Simulation summary

Formula & Space group & Theory & Shear modulus [GPa] & Young's modulus [GPa] \\
\hline
LiZn₂F₅ & Cmcm & r²SCAN & 25 & 67 \\
Cu2MgSnSe4 & I-4 & r²SCAN & 23 & 60 \\
Zn3Mo2O9 & P21/m & r2SCAN+U & 28 & 71 \\
double perovskite Ca₂CoReO₆ & - & r2SCAN+U & 64 & 168 \\
LiScSi2O6 & C2/c & r²SCAN & 66 & 166 \\
MnTiO₄ & P2₁/c & r2SCAN+U & 123 & 315 \\
ordered Mg₀.₅Zn₀.₅SnSb₂ & I4̄ & r2SCAN+rVV10 & 22 & 56 \\
RhCu₄ & R3̄m & r²SCAN & 71 & 189 \\